Simulation summary

## Hf5Se3Zr in No. 146
MACE-MPA-0 (machine-learned potential) results
elastic stiffness coefficient c44: 73.99 GPa
Poisson's ratio (Hill): 0.277
longitudinal wave speed c_L in a polycrystal: 4.428 km/s
transverse sound velocity v_t of the polycrystalline aggregate: 2.459 km/s
θ_D from the mean sound velocity: 295.8 K

## Al5As2N3 in No. 5
TASK results
remark: doubtful
directional harmonic mean hole mass ⟨1/m_h*⟩⁻¹: 1.578 m₀

## tellurium (Te) in No. 221
HSE results
density of states within about 0.2 eV of the Fermi energy: 0.522 states/eV per atom
mean Fermi speed: 16.93 10⁵ m/s

## GeIr in No. 62
HSE results
computed E_g: 0.00 eV
expt.: band gap = 0 eV (B13, MnP type, a metal, no gap)